## CrSb2 (Pnnm, #58), (010) face, film 16.9 angstroms in thickness
MACE-MPA-0 (machine-learned potential) results
surface energy per unit area: 0.67 J m⁻²

## In2AlSb3 (P3m1, #156), (11-20) face, film 6.8 angstroms in thickness
r²SCAN results
surface energy per unit area: 0.51 J m⁻²

## Ti2CN (R-3m, #166), (11-20) face, film 7.6 angstroms in thickness
PET-OMat-S (machine-learned potential) results
surface energy per unit area: 3.04 J m⁻²

## Mg2ZnO3 (P-3m1, #164), (10-10) face, film 5.1 angstroms in thickness
GGA-PBEsol results
remark: doubtful: it includes the strain energy of another functional's geometry
surface energy per unit area: 2.32 J m⁻²

## FeO (P4_2/mmc, #131), (101) face, film 7.4 angstroms in thickness
SevenNet-l3i5 (machine-learned potential) results
remark: not the ground state
surface energy per unit area: 0.80 J m⁻²

## InAl2AsSb2 (P3m1), (11-20) surface, 8.7 Å film
SevenNet-0 (machine-learned potential) results
surface energy per unit area: 0.35 J m⁻²

## beta-GaAlO3, (100) face, film 17.7 angstroms in thickness
GGA-PBE results
surface energy per unit area: 0.64 J m⁻²

## AgReO4 (I4_1/a, #88), (001) face, film 11.6 angstroms in thickness
PW91 results
remark: doubtful: it includes the strain energy of another functional's geometry
surface energy per unit area: 0.21 J m⁻²